DFT results

At the DFT (r2SCAN) level, orthorhombic Ge2LaNi (space group Cmcm, No. 63) shows a density of 7.36 g/cm³, an energy above competing phases of -47 meV/atom, a cohesive energy of 4.89 eV/atom and a states at Fermi level of 0.45 per eV per atom.

According to DFT (r2SCAN), orthorhombic As4RbRhRu3Sr (space group Pmm2, No. 25) has a formation energy of -0.69 eV/atom.